Simulation summary

Ti3GaC (Pm-3m), neutral C vacancy, 40-atom cell, from the pure elements
functional: PBEsol
formation energy: 2.41 eV

Sc₃La₃As₂S (Cm, no. 8)
functional: PBEsol
density of states within about 0.4 eV of the Fermi level: 1.143 states/eV per atom
highest zone-centre vibration of the computed cell: 306.8 cm⁻¹
Poisson's ratio (Hill average): 0.279
longitudinal speed of sound in a polycrystal: 4.346 km/s
transverse speed of sound in a polycrystal: 2.405 km/s
elastic Debye temperature: 274.3 K